{"compound": "HfTiTaPd", "space_group": "P4mm", "method": "SOGGA11", "V/N [Å³/atom]": 18.3}
{"compound": "PdAl", "space_group": "P213", "method": "r2SCAN", "unit-cell edge length a [angstrom]": 4.864, "ρ_calc [g/cc]": 7.698, "average nearest-neighbor distance [angstrom]": 2.555, "minimum first-shell distance around Pd [angstrom]": 2.555, "longest Pd bond length in the first coordination shell [angstrom]": 2.995, "lab value": "a = 4.867 Å (FeSi type (B20), high-temperature phase); PdAl (rhombohedral, R-3): density = 7.75 g/cm³ (298 K, X-ray density, X-ray diffraction)"}
{"compound": "ordered Ga0.5Al2.5N2P", "space_group": "P3m1", "method": "PBEsol", "lowest zone-centre optic mode frequency (negative when imaginary) [cm-1]": 60.54}
{"compound": "CrBa2SbO6", "space_group": "Fm-3m", "method": "PBEsol", "ρ_calc [g/cc]": 7.012, "average nearest-neighbor distance [angstrom]": 2.168, "unit-cell edge length a [angstrom]": 8.019, "mean distance d_avg of the 12 nearest atoms from the Ba site [angstrom]": 2.835}
{"compound": "MgSrS2O8", "space_group": "R-3", "system": "(0001) biaxial strain, ε = +3%", "method": "HSE06+BSE", "lowest direct exciton binding energy [eV]": 1.152, "n_BSE(589 nm)": 1.689}
{"compound": "WF5", "space_group": "C2/c", "system": "-1.2% biaxial strain in the (001) plane", "method": "rVV10", "V/N [Å³/atom]": 13.6}
{"compound": "ZnHfMg", "space_group": "I4mm", "method": "PBEsol", "c13 [GPa]": 56.89, "c33 [GPa]": 110.9, "c44 [GPa]": 71.30, "direction-averaged ωp [eV]": 4.405, "in-plane Drude plasma frequency [eV]": 5.096, "intraband plasma frequency ωp (E ∥ c) [eV]": 2.505}
{"compound": "Al6PAs5", "space_group": "P3m1", "method": "PBEsol", "V/N [Å³/atom]": 22.4}
{"compound": "LuNbS3O", "space_group": "C2", "method": "PBEsol", "max. Γ phonon freq. (computed cell) [cm-1]": 616.2}
{"compound": "Rh6Gd2BC", "space_group": "Fm-3m", "method": "MS1", "net magnetization [μB per atom]": 1.35}
{"compound": "MgGaAlSe3Te", "space_group": "P1", "method": "N12", "electron band mass [m0]": 0.21}
{"compound": "In2Cu3Sc2", "space_group": "R-3m", "method": "PBEsol", "V/N [Å³/atom]": 17.9}